bare TiN(100), reaction Ru(EtCp)(dmpd) → Ru(EtCp)* + dmpd* (Ru(EtCp)(dmpd) = (2,4-dimethylpentadienyl)(ethylcyclopentadienyl)ruthenium) at a full inhibitor layer of 3-hexyne (bound by hexyne → C6H9* + ½ H2; 2.8 per nm²), 1.78 nm² cell by optB88-vdW//r2SCAN+rVV10 (remark: not checked against measurements; from a constrained structure, not a true saddle) => ΔE‡ relative to the separated reactants 4.34 eV, surface reaction barrier starting from the adsorbed state 5.38 eV, change in transition-state energy due to the inhibitor (inhibited − uninhibited, most favorable site on each) 4.35 eV